Computed values

amorphous In-Ga-Zn-O (In:Ga:Zn = 3:2:1), O atom (bonded to 2 In and 1 Ga; 3.87 Å from the defect) at interstitial H (charge +1; as a hydroxyl; nearest metals In at 2.6 Å, In at 2.6 Å, Ga at 2.6 Å, Ga at 2.7 Å and In at 3.0 Å)
functional: DFT (r2SCAN)
remark: not checked against measurements; a learned potential made the glass; without the cell's charged background, about 0.2 eV higher per unit of positive charge; with the core hole its sign may differ
O 1s BE shift (initial state only) vs. mean O BE of the defect-free film: -0.58 eV
initial-state chemical shift of the O 1s XPS binding energy from the same atom's defect-free value: 0.22 eV

amorphous-phase InGaZnO4, O atom (bonded to 2 In, 1 Ga and 1 Zn; 2.82 Å from the defect) at an O vacancy with one H 2.7 Å away (charge -1; as H on metal; the missing O was bonded to 1 In and 2 Zn; the metals nearest to the vacant site are Zn at 1.2 Å, Zn at 1.8 Å, In at 2.3 Å, Ga at 2.9 Å and Ga at 2.9 Å)
functional: DFT (r2SCAN)
remark: not checked against measurements; a learned potential made the glass; metals trap two of the electrons, and in HSE06 such forms are almost never as stable as charge +1; without the cell's charged background, about 0.2 eV higher per unit of positive charge; with the core hole its sign may differ
O 1s BE shift (initial state only) vs. mean O BE of the defect-free film: 0.37 eV
initial-state chemical shift of the O 1s XPS binding energy from the same atom's defect-free value: -0.11 eV